| formula | symmetry | functional | magnetization M [μB per atom] |
|---|---|---|---|
| Ti3WN6 | R3, No. 146 | r2SCAN | 0.0 |